First-principles data

| Crystal | Symmetry | Case | Theory | Remark | Result |
|---|---|---|---|---|---|
| adsorbed atomic Ti on Al-terminated Al3Ti(001) (D0_22 structure) | - | unreconstructed surface, lowest-energy termination | r2SCAN | this method missed its lab check on pure metals' adatoms; its lowest form is Ti on Al's site plus Al adatom; uses lower magnetic states in which it wasn't relaxed | migration barrier 1.58 eV; activation energy for diffusion (formation + migration), stoichiometric crystal at 300 °C 3.35 eV; migration barrier counted from the lowest metastable state on its path 0.81 eV |
| alpha-Al2O3 | R-3c | diffusion of interstitial He, path: the lowest for long-range travel, charge 0 | PBEsol | not checked against measurements | migration barrier 2.20 eV; ΔVm (> 0 if the migration barrier rises under compression) 2.6 Å3; strain derivative of the migration barrier for biaxial strain in the (001) plane (tensile positive) -149 meV/%; lowest (signed) strain coefficient of the migration energy among orientations, under uniaxial tension along [100] -86 meV/%; max. dE_m/dε over orientations (uniaxial stress ∥ [100], tensile ε > 0) -35 meV/% |
| TiC | Fm-3m | Zn migration by the interstitial mechanism | PBEsol on r²SCAN geometries | not checked against measurements | Em (3D) 2.98 eV; highest saddle-point energy along the Zn diffusion path relative to bulk Zn 8.62 eV; relative energy of the true interstitial configuration, referenced to the most stable configuration with the atom on a host site 1.25 eV; diffusion barrier between interstitial sites, excluding paths that rest on a host atom's site 1.73 eV |
| ZrSi2 | Cmcm | substitutional Si on the Zr sublattice paired with a single Zr vacancy | PBEsol | the same calculation in r2SCAN missed its lab check on diffusion in compounds; a lower path may exist | energy barrier for migration in the a direction, Em 3.08 eV; activation energy for diffusion along a (formation + migration), stoichiometric crystal at 300 °C 6.16 eV; migration barrier along the a axis relative to the lowest metastable state on the path 3.08 eV; migration barrier along b 5.28 eV; activation energy for diffusion along b (formation + migration), stoichiometric crystal at 300 °C 8.35 eV; migration energy along b, referenced to the lowest-energy metastable state on the migration path 5.28 eV |
| the Hf vacancy on Al/Hf-terminated CrB-type HfAl(001) | - | ideal cut | r2SCAN | this method missed its lab check on pure metals' adatoms; its lowest form is Al vacancy plus Al on Hf's site; uses lower magnetic states in which it wasn't relaxed; this ideal face wouldn't be stable in equilibrium | migration energy Em for motion along [100] 1.72 eV; activation energy Q for [100] diffusion, formation plus migration, at exact stoichiometry and 300 °C 2.47 eV; saddle-point energy for hopping along [100], referenced to the unreconstructed defect 1.33 eV |
| diamond cubic Si | Fd-3m | Co migration by the interstitial mechanism, path: the lowest for long-range travel, charge +1 | HSE06 | - | migration barrier 0.70 eV |
| Rh | Fm-3m | H migration by the interstitial mechanism, path: the lowest for long-range travel | r2SCAN | - | migration barrier 0.37 eV |
| MoN | Pnma | diffusion of interstitial Al, setting with b shortest and a longest | r2SCAN | not checked against measurements; the perfect host can distort, which makes this less sure | migration barrier Em (∥ [010]) 2.44 eV; Em (3D) 2.79 eV; highest saddle-point energy along the Al diffusion path relative to bulk Al 8.68 eV |
| zinc blende ZnS | F-43m | vacancy-assisted diffusion of substitutional Cl on S sites, path: the lowest for long-range travel, charge +1 | PBEsol | not checked against measurements | migration barrier 2.48 eV |
| diffusion of the Al self-interstitial along the Σ5 (210)[001] symmetric tilt grain boundary in L12 Al3Sc | - | - | r2SCAN | not checked against measurements | ΔEm ([001]) 0.21 eV; ΔEm ([1-20]) 1.69 eV; lowest-direction migration energy relative to bulk 0.14 eV; migration barrier in the easiest direction minus the bulk's, plus the segregation energy -2.44 eV |
| Cu | Fm-3m | Mg migration by the vacancy mechanism, path: the lowest for long-range travel, on Cu's site, paired with a vacancy of Cu | r2SCAN | - | migration barrier 0.81 eV |
| NiSi | Pnma | Ru diffusion via vacancies, substitutional on the Ni site, paired with a Ni vacancy, b < a < c setting | r2SCAN | not checked against measurements; activation energies built on it missed their lab check | migration barrier Em (∥ [100]) 2.96 eV; upper limit on the migration energy for diffusion in all three dimensions 3.01 eV; peak energy of the highest impurity–vacancy exchange step, measured from the most strongly bound impurity–vacancy pair 2.96 eV |
| diffusion of the Al vacancy along the coincidence interface of RuAl(110) with Si-terminated 3C-SiC(111) | - | 13:20 lattice match, 16.1° rotation, strains of 0.8% and -1.3% in SiC | RPBE | the same calculation in r2SCAN missed its lab check; an idealized interface | ΔEm ([001]) 2.49 eV; ΔEm ([1-10]) 2.49 eV |
| CaSi | Cmcm | Ca-site vacancy | RPBE | the same calculation in r2SCAN missed its lab check on diffusion in compounds | energy barrier for migration in the a direction, Em 1.17 eV; activation energy for diffusion along a (formation + migration), stoichiometric crystal at 300 °C 2.40 eV; migration barrier along b 1.17 eV; activation energy for diffusion along b (formation + migration), stoichiometric crystal at 300 °C 2.40 eV; migration barrier along c 1.11 eV; Ea of diffusion along [001], formation energy included, stoichiometric material at 300 °C 2.34 eV |
| WC | P-6m2 | Na migration by the interstitial mechanism | PBEsol on r²SCAN geometries | not checked against measurements | migration barrier Em (∥ [001]) 1.74 eV; Em (3D) 1.74 eV; highest saddle-point energy along the Na diffusion path relative to bulk Na 13.36 eV |
| NbSi2 | P6222 | Nb vacancy | PBEsol | the same calculation in r2SCAN missed its lab check on diffusion in compounds; a lower path may exist | activation energy for migration within the ab plane 4.79 eV; Ea for diffusion in the a–b plane, formation energy included, stoichiometric material at 300 °C 7.29 eV; migration barrier along c 4.79 eV; Ea of diffusion along [001], formation energy included, stoichiometric material at 300 °C 7.29 eV |